Simulation summary

* SiO2(101) (α-cristobalite, 4.9 single silanols/nm²), band of the antisymmetric C-H stretch of CH2 bonded to two C (one mode per cell) at the reacting site after the step Ru(chd)(CO)3 → Ru(chd)(CO)2* + CO (chd = 1,3-cyclohexadiene), A_cell = 1.6 nm²: PBEsol (remark: not checked against measurements; the product may have lower forms) infrared intensity (per cell, field normal to the surface) 1.4 km/mol